Calculated properties

Task: estimate the PBEsol ΔSCF on r2SCAN+rVV10 geometries result for an N atom (in C12H30MoN4; bonded to 2 C and Mo) of reacted Mo(NtBu)2(NMe2)2 (split into C10H24MoN3 (on W) and C2H6N (on W)) on bare W(110) (coverage 0.67 per nm²) (remark: not checked against measurements; other products may be lower).
Answer: core-level N 1s binding-energy shift (relative to N bonded to 2 C and Mo in gaseous Mo(NtBu)2(NMe2)2, after adding the adsorbate-free surface's work function) -0.34 eV

Task: estimate the PBEsol ΔSCF on r2SCAN+rVV10 geometries result for an N atom (in C6H18HfN3; bonded to 2 C and Hf; one of 3 alike) of the adsorbed product of the step O-H* + Hf(NMe2)4 → O-Hf(NMe2)3* + HNMe2 on hydroxylated hexagonal (wurtzite) ZnO(10-10) with terminal OH at 3.0, bridging OH at 3.0 and H<sub>2</sub>O at 3.0 per nm² (adsorbate coverage of 0.75 per nm²) (remark: not checked against measurements; the product may have lower forms).
Answer: N 1s binding energy minus that of N bonded to 2 C and one Hf in Hf(NMe2)4 gas -1.07 eV

Q: What does HSE06 ΔSCF on r2SCAN+rVV10 geometries give for an N atom (in a molecule with no bond to the surface; bonded to 2 C and Ta; one of 5 alike) of intact adsorbed Ta(NMe2)5 on (101) face of alpha-cristobalite SiO<sub>2</sub> carrying 4.9 hydroxyls per square nanometre as single silanols (adsorbate coverage of 0.61 per nm²) (remark: not checked against measurements; at best metastable, as a reacted form is lower)?
A: The N 1s binding energy shift with respect to N bonded to 2 C and Ta in gaseous pentakis(dimethylamido)tantalum, average of 5 such atoms is -0.02 eV.

Q: What does HSE06 ΔSCF on r2SCAN geometries give for the complex formed by Si replacing Al and Ge replacing Al in 2H-AlN (charge 0, atom: N with 3 Al at 1.87 to 1.88 Å and 1 Ge at 2.02 Å, 2.0 Å from the defect) (remark: such values missed their lab check)?
A: The N 1s binding energy shift with respect to the pristine bulk is -0.14 eV.